{"compound": "Co1 Zr5", "space_group": "P4/mmm", "system": "in the Ti5Co lattice", "method": "GGA-PBEsol", "lowest optical phonon frequency at Γ (imaginary shown as negative) [cm-1]": 86.66}
{"compound": "Mg2ZnCdPt2O8", "space_group": "Imm2", "system": "+1% uniaxial strain along [010], other dimensions held", "method": "r²SCAN", "lowest optical phonon frequency at Γ (imaginary shown as negative) [cm-1]": 111.2, "mean high-frequency relative permittivity": 4.966, "direction-averaged n(0)": 2.228}
{"compound": "Ga2 S2 Te1", "space_group": "I41md", "system": "+1.5% isotropic strain within the (110) plane", "method": "r²SCAN", "lowest optical phonon frequency at Γ (imaginary shown as negative) [cm-1]": 50.98, "mean high-frequency relative permittivity": 5.730, "direction-averaged n(0)": 2.394}
{"compound": "Mo1 Ta1 W8", "space_group": "P-1", "method": "GGA-PBEsol", "lowest optical phonon frequency at Γ (imaginary shown as negative) [cm-1]": 131.7}
{"compound": "CaGaAlSe2S2", "space_group": "P21", "system": "+0.8% biaxial strain in the (010) plane", "method": "r²SCAN", "lowest optical phonon frequency at Γ (imaginary shown as negative) [cm-1]": 36.19, "mean high-frequency relative permittivity": 4.982, "direction-averaged n(0)": 2.232}
{"compound": "Hf1 Sb1 Ti2", "space_group": "P4/mmm", "method": "LDA", "lowest optical phonon frequency at Γ (imaginary shown as negative) [cm-1]": 118.6}
{"compound": "YMnIr2Al", "space_group": "I-4m2", "method": "GGA-PBEsol", "remark": "not the ground state", "lowest optical phonon frequency at Γ (imaginary shown as negative) [cm-1]": 99.52}
{"compound": "Ag2ZnSiO4", "space_group": "Pc", "method": "r²SCAN", "lowest optical phonon frequency at Γ (imaginary shown as negative) [cm-1]": 39.94}
{"compound": "Mg4 Pd1 Tl1", "space_group": "I422", "method": "LDA", "lowest optical phonon frequency at Γ (imaginary shown as negative) [cm-1]": 67.78}
{"compound": "Ba5 In1", "space_group": "P4/mmm", "method": "GGA-PBEsol", "lowest optical phonon frequency at Γ (imaginary shown as negative) [cm-1]": 24.14}
{"compound": "hcp cobalt metal", "space_group": "P63/mmc", "system": "uniaxially strained by +2% along [1-100]", "method": "PET-OMat-S (machine-learned potential)", "lowest optical phonon frequency at Γ (imaginary shown as negative) [cm-1]": 149.7}
{"compound": "ordered W0.5Mo0.5GeSi", "space_group": "Amm2", "method": "GGA-PBEsol", "lowest optical phonon frequency at Γ (imaginary shown as negative) [cm-1]": 141.4, "electron-phonon coupling strength λ": 0.105, "electron mean free path at 300 K [nm]": 28.89}
{"compound": "C3 Hf1 Nb1 Ta1", "space_group": "P4mm", "method": "PET-OMat-S (machine-learned potential)", "lowest optical phonon frequency at Γ (imaginary shown as negative) [cm-1]": 78.18}
{"compound": "Se8 Sn3 Ti1", "space_group": "P2/m", "system": "+3.6% uniaxial deformation along [100], cell otherwise fixed", "method": "r2SCAN+D3(BJ)", "lowest optical phonon frequency at Γ (imaginary shown as negative) [cm-1]": -90.46}
{"compound": "ordered Zr2In0.5Ga0.5", "space_group": "C2/m", "method": "r²SCAN", "lowest optical phonon frequency at Γ (imaginary shown as negative) [cm-1]": 63.30}
{"compound": "Al1 Ca1 F6", "space_group": "Fm-3m", "method": "GGA-PBEsol", "lowest optical phonon frequency at Γ (imaginary shown as negative) [cm-1]": 47.11}